Calculated properties

surface reaction MoO2(NH)Cl(ads) → MoO2NCl(ads) + H(ads) on the Mo/N-terminated (001) plane of β-Mo2N by harmonic transition-state theory on optB88-vdW//rev-vdW-DF2 (remark: the same calculation in rev-vdW-DF2 missed its lab check on barriers) -> log10 of the backward rate constant in s⁻¹ (300 °C, per site at unit coverages) 3.8
dissociation of adsorbed SiHN(CH3)2 into adsorbed N(CH3)2 and SiH on the Si-terminated (112) surface of tetragonal WSi2 by harmonic transition-state theory on optB88-vdW//rev-vdW-DF2 (remark: the same calculation in rev-vdW-DF2 missed its lab check on barriers) -> log10 of the backward rate constant in s⁻¹ (300 °C, per site at unit coverages) 10.0
decomposition of SiCl2* to SiCl* + Cl* over silicon-terminated C54 TiSi2(111) with additional preadsorbed silicon (17.6 atoms/nm²), 1.36 nm² surface supercell by harmonic transition-state theory on rev-vdW-DF2 (remark: this method missed its lab check on clean surfaces' barriers; the surface itself rearranges; the layer rearranges into a lower form than its reference; an adsorbed state may be short-lived; the layer has a lower arrangement that the search missed; the search may have missed a lower arrangement of the layer) -> log10 of the backward rate constant in s⁻¹ (300 °C, per site at unit coverages) 6.3
dissociation of adsorbed CH3C(CH3)NC into adsorbed CH3C(CH2)NC and H on the Ni/Si-terminated NiSi(111) surface by harmonic transition-state theory on rev-vdW-DF2 (remark: this method missed its lab check on barriers; the surface itself rearranges) -> log10 of the backward rate constant in s⁻¹ (300 °C, per site at unit coverages) -1.2
the reaction CH2OH* → HCHO* + H* on Si-terminated TaSi2(10-12) by harmonic transition-state theory on optB88-vdW//rev-vdW-DF2 (remark: the same calculation in rev-vdW-DF2 missed its lab check on barriers; the surface itself rearranges) -> log10 of the backward rate constant in s⁻¹ (300 °C, per site at unit coverages) 1.0
the reaction Si2* → 2 Si* on Rh(211) by harmonic transition-state theory on optB88-vdW//rev-vdW-DF2 (remark: the same calculation in rev-vdW-DF2 missed its lab check on barriers; the barrier may be too low, as DFT didn't follow the whole path) -> log10 of the backward rate constant in s⁻¹ (300 °C, per site at unit coverages) 6.3
breakdown of Al(CH3)Cl2 already adsorbed on molybdenum (110) into AlCl2* and CH3* by harmonic transition-state theory on rev-vdW-DF2 (remark: this method missed its lab check on barriers; no saddle, as the path falls straight to the products; a reactant or product has no intact minimum; further bonds break past the saddle) -> log10 of the backward rate constant in s⁻¹ (300 °C, per site at unit coverages) 8.1
Ti(CH3)Cl3(ads) + AlH3(ads) → Ti(CH3)Cl2(ads) + AlH3Cl(ads) on Al-terminated γ-TiAl(110) by harmonic transition-state theory on optB88-vdW//rev-vdW-DF2 (remark: the same calculation in rev-vdW-DF2 missed its lab check on barriers; a bond is so stretched that an adsorbate may be little more than its pieces) -> log10 of the backward rate constant in s⁻¹ (300 °C, per site at unit coverages) 2.3